{"formula": "Cs2Mg2SnTe4", "sg": "C2/m", "xc": "r²SCAN+SOC", "hole mass (harmonic mean over directions) [m_e]": 0.848}
{"formula": "HgCd2Zn3Te6", "sg": "P3m1", "xc": "DFT (PBEsol)", "hole mass (harmonic mean over directions) [m_e]": 0.122, "shear modulus (Hill average) [GPa]": 17.69, "Young's modulus (Hill average) [GPa]": 46.93, "elastic constant C11 [GPa]": 71.03, "elastic constant C12 [GPa]": 31.66}
{"formula": "LaFBrI", "sg": "R3m", "xc": "vdW-DF-C09", "hole mass (harmonic mean over directions) [m_e]": 0.812, "shear modulus (Hill average) [GPa]": 15.51, "Young's modulus (Hill average) [GPa]": 40.13, "elastic constant C11 [GPa]": 94.13, "elastic constant C12 [GPa]": 39.35}
{"formula": "BaSr3Te4", "sg": "P4/mmm", "xc": "DFT (PBEsol)", "hole mass (harmonic mean over directions) [m_e]": 0.333}
{"formula": "Pb2Sb2O7", "sg": "C2/m", "xc": "DFT (PBEsol)", "remark": "doubtful", "hole mass (harmonic mean over directions) [m_e]": 2.437}
{"formula": "BaCaAg4S4", "sg": "C2/m", "xc": "LDA (VWN)", "hole mass (harmonic mean over directions) [m_e]": 0.356}
{"formula": "Pd3Nb2O8", "sg": "P-1", "xc": "vdW-DF-cx", "remark": "doubtful: the gap is so narrow that the bands may be inverted", "hole mass (harmonic mean over directions) [m_e]": 1.676}
{"formula": "SrCaHgF6", "sg": "Imm2", "xc": "DFT (r2SCAN)", "remark": "doubtful", "hole mass (harmonic mean over directions) [m_e]": 3.555}